Simulation summary

amorphous In-Ga mixed oxide with a molar In-to-Ga ratio of 2:1, Ga atom (neighbours O at 1.82, 1.83, 1.83 and 1.94 Å; nearest metal Ga at 3.00 Å; 3.17 Å from the defect) at interstitial H (charge +1; as a hydroxyl; nearest metals In at 2.5 Å, In at 2.6 Å, In at 2.7 Å, In at 2.7 Å and Ga at 3.2 Å) / HSE06 on r²SCAN geometries (remark: such values missed their lab check; a learned potential made the glass) / ⁷¹Ga quadrupole coupling constant (C_Q) 22.1 MHz / quadrupolar asymmetry 0.87
amorphous In-Ga-Zn oxide (In:Ga:Zn = 2:1:3), Ga atom (bonded to 4 O; 3.18 Å from the defect) at an O vacancy (charge +2; the missing O was bonded to 1 Ga and 3 Zn; nearest metals Zn at 2.2 Å, Ga at 2.2 Å, Zn at 2.2 Å, Zn at 2.6 Å and Ga at 3.2 Å) / r2SCAN meta-GGA (remark: such values missed their lab check; a learned potential made the glass; includes a lasting rearrangement of the glass) / ⁷¹Ga quadrupole coupling constant (C_Q) 21.1 MHz / quadrupolar asymmetry 0.58
In-Ga-Zn oxide (amorphous, 1:2:1 metal atomic ratio), Ga atom (bonded to 4 O; 3.88 Å from the defect) at an O vacancy holding one H (charge +1; as H on metal; the missing O was bonded to 1 In and 2 Ga; nearest metals Ga at 1.8 Å, Ga at 2.2 Å, In at 3.3 Å, In at 3.4 Å and Ga at 3.5 Å) / HSE06 on r²SCAN geometries (remark: such values missed their lab check; a learned potential made the glass) / ⁷¹Ga quadrupole coupling constant (C_Q) -13.3 MHz
amorphous Ga-Zn oxide (Ga:Zn = 2:1), Ga atom (bonded to 5 O; 3.67 Å from the defect) at an O vacancy holding one H (charge -1; as H on metal; the missing O was bonded to 3 Ga; nearest metals Ga at 1.5 Å, Ga at 1.7 Å, Ga at 2.1 Å, Zn at 3.6 Å and Ga at 3.6 Å) / LAK on r²SCAN geometries (remark: such values missed their lab check; a learned potential made the glass; metals trap two of the electrons) / ⁷¹Ga quadrupole coupling constant (C_Q) -19.8 MHz
In-Ga-Zn oxide (amorphous, 1:4:1 metal atomic ratio), Ga atom (bonded to 5 O; 3.30 Å from the defect) at interstitial H (charge -1; as a hydroxyl; nearest metals Ga at 2.4 Å, In at 2.7 Å, Ga at 3.0 Å, Ga at 3.3 Å and Ga at 3.4 Å) / r2SCAN meta-GGA (remark: such values missed their lab check; a learned potential made the glass; metals trap two of the electrons, and in HSE06 such forms are almost never as stable as charge +1; includes a lasting rearrangement of the glass) / ⁷¹Ga quadrupole coupling constant (C_Q) -14.7 MHz / quadrupolar asymmetry 0.49
amorphous In-Ga mixed oxide with a molar In-to-Ga ratio of 1:2, Ga atom (bonded to 5 O; 3.49 Å from the defect) at an O vacancy holding one H (charge +1; as H on metal; the missing O was bonded to 3 Ga; nearest metals Ga at 1.6 Å, Ga at 2.8 Å, Ga at 2.9 Å, In at 3.1 Å and Ga at 3.5 Å) / HSE06 on r²SCAN geometries (remark: such values missed their lab check; a learned potential made the glass) / ⁷¹Ga quadrupole coupling constant (C_Q) 17.9 MHz
non-crystalline Ga₂O₃, Ga atom (neighbours O at 1.91, 1.91, 1.96 and 2.01 Å; H at 1.57 Å; nearest metal Ga at 2.77 Å; 1.57 Å from the defect) at an O vacancy with one H 2.1 Å away (charge -1; as H on metal; the missing O was bonded to 3 Ga; the metals nearest to the vacant site are Ga at 1.4 Å, Ga at 1.6 Å, Ga at 2.2 Å, Ga at 3.2 Å and Ga at 3.6 Å) / LAK on r²SCAN geometries (remark: such values missed their lab check; a learned potential made the glass; metals trap two of the electrons) / ⁷¹Ga quadrupole coupling constant (C_Q) -21.4 MHz / quadrupolar asymmetry 0.60
amorphous In-Ga mixed oxide with a molar In-to-Ga ratio of 1:5, Ga atom (bonded to 4 O; 3.95 Å from the defect) at an O vacancy (charge +2; the missing O was bonded to 3 Ga; nearest metals Ga at 2.0 Å, Ga at 2.0 Å, Ga at 2.3 Å, Ga at 2.8 Å and Ga at 3.0 Å) / r2SCAN meta-GGA (remark: such values missed their lab check; a learned potential made the glass) / ⁷¹Ga quadrupole coupling constant (C_Q) 15.7 MHz / quadrupolar asymmetry 0.50
amorphous Ga-Zn mixed oxide with a molar Ga-to-Zn ratio of 1:1, Ga atom (bonded to 4 O at 1.84 to 1.89 Å), pristine, quenched model 6 / LAK on r²SCAN geometries (remark: such values missed their lab check; a learned potential made the glass; the sign means little, as η is near 1) / ⁷¹Ga quadrupole coupling constant (C_Q) 12.2 MHz
amorphous Ga-Zn mixed oxide with a molar Ga-to-Zn ratio of 5:1, Ga atom (neighbours O at 1.91, 1.95, 1.97, 1.97, 1.99 and 2.32 Å; nearest metal Ga at 2.80 Å; 2.36 Å from the defect) at interstitial H (charge +1; as a hydroxyl; nearest metals Ga at 2.3 Å, Ga at 2.4 Å, Ga at 2.7 Å, Ga at 2.9 Å and Ga at 3.1 Å) / r2SCAN meta-GGA (remark: such values missed their lab check; a learned potential made the glass) / ⁷¹Ga quadrupole coupling constant (C_Q) 11.0 MHz / quadrupolar asymmetry 0.04
In-Ga-Zn oxide (amorphous, 5:1:3 metal atomic ratio), Ga atom (bonded to 5 O; 3.48 Å from the defect) at an O vacancy holding two H (charge 0; as two H on metals; the missing O was bonded to 2 In and 2 Zn; nearest metals In at 2.1 Å, Zn at 2.3 Å, In at 2.4 Å, Zn at 2.6 Å and Zn at 3.7 Å) / HSE06 on r²SCAN geometries (remark: such values missed their lab check; a learned potential made the glass) / ⁷¹Ga quadrupole coupling constant (C_Q) 9.4 MHz
a-InGaZnO₄ cooled at a rate of 270 × 10¹² K/s, Ga atom (bonded to 4 O; 3.40 Å from the defect) at an O vacancy with one H 4.6 Å away (charge +1; as H on metal; the missing O was bonded to 1 In and 3 Zn; the metals nearest to the vacant site are Zn at 1.9 Å, Zn at 2.3 Å, In at 2.6 Å, Zn at 2.9 Å and Ga at 3.2 Å) / r2SCAN meta-GGA (remark: such values missed their lab check; a learned potential made the glass; includes a lasting rearrangement of the glass) / ⁷¹Ga quadrupole coupling constant (C_Q) 32.1 MHz / quadrupolar asymmetry 0.26